Computed values

LaGaO3(100) on a CsHgF3(110) substrate was studied in r2SCAN+rVV10, where its ideal work of separation equals 1.51 J/m², its closest atomic contact across the interface equals 1.92 Å and its interface dipole Δ equals 0.743 eV.
R-3m Pt3Te4(0001) on R-3 CaPdF6(01-12) was studied in r2SCAN+rVV10 (remark: this method failed a lab check: work of separation), where its ideal work of separation equals 0.352 J/m².
Within r2SCAN+rVV10, TaC(100) on a hexagonal MoTe2(0001) substrate (remark: this method failed a lab check: work of separation) is found to have an ideal work of separation of 0.816 J/m².
CoAl2O4(100) on a MgO(100) substrate was studied in r2SCAN+rVV10, where its ideal work of separation equals 1.52 J/m², its closest atomic contact across the interface equals 1.81 Å and its interface dipole Δ equals 2.20 eV.
polar orthorhombic ZrO2(110) on a BaSnO3(110) substrate was studied in r2SCAN+rVV10, where its ideal work of separation equals 2.14 J/m², its closest atomic contact across the interface equals 2.00 Å and its interface dipole Δ equals -0.588 eV.
MnGa(001) on a TaC(100) substrate was studied in r2SCAN+rVV10, where its ideal work of separation equals 2.70 J/m² and its closest atomic contact across the interface equals 2.04 Å.
HfW2(100) on a Nb3Au(100) substrate was studied in r2SCAN+rVV10, where its ideal work of separation equals 6.61 J/m², its closest atomic contact across the interface equals 2.76 Å and its contact potential difference Φ(HfW2) − Φ(Nb3Au) equals 0.351 eV.
Within r2SCAN+rVV10, YCo5(10-10) on a CaPtF6(01-12) substrate (remark: this method failed a lab check: work of separation) is found to have an ideal work of separation of 4.34 J/m².
Within r2SCAN+rVV10, BaNiO3(10-10) on a MgPdF6(0001) substrate is found to have an ideal work of separation of 1.13 J/m², a closest atomic contact across the interface of 2.09 Å and an interface dipole Δ of -4.42 eV.
Within r2SCAN+rVV10, Mo(110) on a TiSi2(001) (Fddd) substrate is found to have an ideal work of separation of 4.67 J/m², a closest atomic contact across the interface of 2.43 Å and a contact potential difference Φ(Mo) − Φ(TiSi2) of 0.984 eV.
P42/mnm SnO2(100) on P63/mmc MoTe2(0001) was studied in r2SCAN+rVV10, where its ideal work of separation equals 0.378 J/m², its closest atomic contact across the interface equals 3.18 Å and its interface dipole Δ equals 0.950 eV.
Within r2SCAN+rVV10, Al(111) on a Bi2GeTe4(0001) substrate (remark: this method failed a lab check: work of separation) is found to have an ideal work of separation of 0.484 J/m².
Sn(100) on Mo-ended MoC(0001) (tungsten carbide structure) was studied in r2SCAN+rVV10, where its ideal work of separation equals 3.17 J/m², its interfacial work of adhesion (bounded above by 2γ of the metal) equals 1.19 J/m², its contact angle equals 0 deg and its interfacial spacing d equals 2.35 Å.
Within r2SCAN+rVV10, Ti5Si4(001) on a BaS3(001) substrate (remark: this method failed a lab check: work of separation) is found to have an ideal work of separation of 3.40 J/m².
Fm-3m TaN(100) on Fm-3m Cu(111), fit 2 was studied in r2SCAN+rVV10, where its ideal work of separation equals 2.27 J/m², its closest atomic contact across the interface equals 2.18 Å and its contact potential difference Φ(TaN) − Φ(Cu) equals -1.83 eV.
Within r2SCAN+rVV10, Nb3Ge(110) on a Bi12SiO20(110) substrate (remark: this method failed a lab check: work of separation) is found to have an ideal work of separation of 3.26 J/m².
Within r2SCAN+rVV10, BaTiF6(11-20) on a BaNiF6(11-20) substrate is found to have an ideal work of separation of 0.783 J/m², a closest atomic contact across the interface of 2.76 Å and an interface dipole Δ of 0.114 eV.
Within r2SCAN+rVV10, Cu(001) on YTaO4(−111) (M′-fergusonite structure) (remark: this method failed a lab check: a work of adhesion's change between two substrates) is found to have an ideal work of separation of 0.920 J/m², an interfacial work of adhesion (bounded above by 2γ of the metal) of 0.925 J/m² and a contact angle of 123 deg.
Within r2SCAN+rVV10, Pd20Te7(01-12) on a FeSi2(110) substrate (remark: this method failed a lab check: work of separation) is found to have an ideal work of separation of 3.01 J/m².
Within r2SCAN+rVV10, ZrRh3(111) on a Ta2GaC(0001) substrate is found to have an ideal work of separation of 5.52 J/m², a closest atomic contact across the interface of 2.51 Å and a contact potential difference Φ(ZrRh3) − Φ(Ta2GaC) of -0.469 eV.
hexagonal Si3N4(10-10) on a ZnSe(110) substrate was studied in r2SCAN+rVV10, where its ideal work of separation equals 0.906 J/m², its closest atomic contact across the interface equals 1.93 Å and its interface dipole Δ equals 0.401 eV.
Within r2SCAN+rVV10, Ti9Se2(010) on a LaMg3(110) substrate is found to have an ideal work of separation of 1.89 J/m², a closest atomic contact across the interface of 2.73 Å and a contact potential difference Φ(Ti9Se2) − Φ(LaMg3) of 0.419 eV.
Within r2SCAN+rVV10, Sn(100) on a ScPd3(100) substrate, coincidence cell 3 is found to have an ideal work of separation of 3.04 J/m², a closest atomic contact across the interface of 2.63 Å and a contact potential difference Φ(Sn) − Φ(ScPd3) of -0.551 eV.
Within r2SCAN+rVV10, Fm-3m MgO(100) on Cmcm KCuO2(010) is found to have an ideal work of separation of 0.188 J/m², a closest atomic contact across the interface of 2.74 Å and an interface dipole Δ of 0.866 eV.